Calculated properties

Ca2Rh3Ni (R-3m), Pt substituting for Ni, 1 in 4 by DFT-PBEsol → substitution energy -1.11 eV
CuCo$_2$Ge$_2$ (P2/c, monoclinic), substitutional nickel on the cobalt site (11-fold site), 1 in every 12 substituted by DFT (r2SCAN) → substitution energy -0.27 eV
LiLa2FeO6 (R-3), Pt substituting for Li, 1 in 4 by DFT-PBEsol (remark: not the ground state) → substitution energy 3.69 eV
RuSi4P4 (P1), Pb substituting for Si (site 2 of 4), 1 in 16 by DFT (r2SCAN) → substitution energy 1.75 eV
ordered Sr$_{0.75}$Ca$_{0.25}$Ag (P4/mmm, tetragonal), substitutional lead on the silver site, 1 in every 16 substituted by hybrid DFT (HSE06) → substitution energy -1.05 eV
ScSi$_2$NbO$_8$ (I$\bar{4}$, tetragonal), substitutional gallium on the silicon site (site 2 of 2), 1 in every 4 substituted by hybrid DFT (HSE06) → substitution energy 5.17 eV
BaScTe$_3$ (P$\bar{1}$, triclinic), substitutional lutetium on the scandium site, 1 in every 6 substituted by DFT-PBEsol → substitution energy -0.18 eV
Ti$_2$GaC MAX phase (P6$_3$/mmc, hexagonal), substitutional bromine on the carbon site, 1 in every 8 substituted by DFT (LDA) (remark: doubtful: it includes the strain energy of another functional's geometry) → substitution energy 3.15 eV
TiMo$_2$VS$_8$ (P3m1, trigonal), substitutional scandium on the molybdenum site (site 1 of 2), 1 in every 6 substituted by MACE-MPA-0 (machine-learned potential) (remark: doubtful: it includes the strain energy of another functional's geometry) → substitution energy -0.43 eV
Hf$_2$ZrS$_3$Se$_3$ (R3, rhombohedral), substitutional molybdenum on the zirconium site, 1 in every 4 substituted by rVV10 → substitution energy 3.65 eV
CdI2-type zirconium ditelluride, substitutional vanadium on the zirconium site, 1 in every 9 substituted by optB88-vdW (remark: doubtful: it includes the strain energy of another functional's geometry) → substitution energy 2.15 eV
TaSi2 (P3112), Be substituting for Si, 1 in 18 by DFT (r2SCAN) → substitution energy 0.45 eV
BaHgSnS4 (Ama2), K substituting for Ba, 1 in 4 by rev-vdW-DF2 (remark: doubtful: it includes the strain energy of another functional's geometry) → substitution energy 3.55 eV
BaAuSn$_3$ (I4mm, tetragonal), substitutional cadmium on the gold site, 1 in every 5 substituted by PET-MAD-S 1.6 (machine-learned potential) → substitution energy 0.79 eV
ScI$_3$ (scandium iodide), substitutional lutetium on the scandium site in a sheet, 1 in every 8 substituted by r²SCAN+D3(BJ)-ATM → substitution energy -0.41 eV
In5AlAs6 (Pm), Si substituting for In (site 5 of 5), 1 in 10 by PET-MAD-S 1.6 (machine-learned potential) → substitution energy 0.86 eV
Sn$_2$PtS$_6$ (C2/m, monoclinic), substitutional phosphorus on the sulfur site (next to 1 Pt and 2 Sn), 1 in every 18 substituted by r²SCAN+D3(BJ) → substitution energy 2.05 eV
trirutile-type nickel tantalate, substitutional cadmium on the nickel site, 1 in every 4 substituted by DFT-PBEsol → substitution energy -0.73 eV
Ti$_{10}$Ga$_3$As$_3$ (P$\bar{6}$2m, hexagonal), substitutional vanadium on the titanium site (next to 2 As, 3 Ga and 10 Ti), 1 in every 20 substituted by DFT (r2SCAN) → substitution energy 0.78 eV
Al (I4/mmm), Cd substituting for Al, 1 in 36 by DFT-PBEsol → substitution energy 0.48 eV
NbRh (P4/mmm, tetragonal), substitutional cobalt on the niobium site, 1 in every 16 substituted by hybrid DFT (HSE06) (remark: doubtful) → substitution energy 0.47 eV
Cd2SnO4 (Pbam), Ge substituting for Sn, 1 in 4 by r²SCAN+rVV10 → substitution energy 0.38 eV
Zn$_3$SSe$_2$ (Cc, monoclinic), substitutional chlorine on the sulfur site, 1 in every 6 substituted by DFT-PBEsol (remark: doubtful) → substitution energy 1.64 eV
Rb2SeBr4 (I4/mmm), Te substituting for Br, 1 in 16 by DFT-PBEsol → substitution energy 1.92 eV
Sr$_2$HfTiO$_6$ (C2/m, monoclinic), substitutional vanadium on the titanium site, 1 in every 4 substituted by DFT-PBEsol → substitution energy 2.49 eV
LaRu2In2B (P4/mmm), Ga substituting for B, 1 in 4 by r²SCAN+SOC → substitution energy -0.12 eV
MgTe (R3m), Bi substituting for Te (site 1 of 3), 1 in 21 by vdW-DF-C09 (remark: doubtful: it includes the strain energy of another functional's geometry) → substitution energy 2.76 eV
Nb2VCN2 (P3m1), F substituting for C (6-fold site), 1 in 8 by GAM (remark: doubtful: it includes the strain energy of another functional's geometry) → substitution energy -1.43 eV
1T-hafnium disulfide (P$\bar{3}$m1, trigonal), substitutional iridium on the hafnium site, 1 in every 9 substituted by r²SCAN+rVV10 → substitution energy 5.39 eV
TiNb$_2$N$_3$ (P$\bar{6}$m2, hexagonal), substitutional phosphorus on the nitrogen site (next to 6 Nb), 1 in every 12 substituted by optB88-vdW (remark: doubtful: it includes the strain energy of another functional's geometry) → substitution energy 3.34 eV
CoPtO$_4$ (I4$_1$md, tetragonal), substitutional iron on the cobalt site, 1 in every 4 substituted by DFT (r2SCAN) (remark: doubtful) → substitution energy -0.83 eV
C14 Laves phase ScTc$_2$ (P6$_3$/mmc, hexagonal), substitutional magnesium on the scandium site, 1 in every 12 substituted by hybrid DFT (HSE06) → substitution energy 1.00 eV